* α-quartz SiO2 in P3221, Sc on Si's site, charge +1, spin 1, about C1 symmetry, nucleus: O with 1 Si at 1.60 Å and 1 Sc at 1.90 Å, 2.75 Å from the atom with the most spin: HSE06 hybrid DFT (remark: a lower, rearranged state exists) p-projected spin magnetization within the atom's PAW sphere 0.030 electrons